Computed values

[r2SCAN+D3(BJ)] Sn₄SeS₇ in P3m1: conduction-band effective mass = 0.47 m_0
[DFT (PBE)] AlGaSeS, atomically thin sheet: average nearest-neighbor distance = 2.393 Å, thickness t measured between outermost atomic centres = 4.747 Å, unit-cell edge length a = 6.419 Å, mean interatomic distance between aluminum and its 4 nearest neighbouring atoms = 2.399 Å, mean interatomic distance between gallium and its 4 nearest neighbouring atoms = 2.486 Å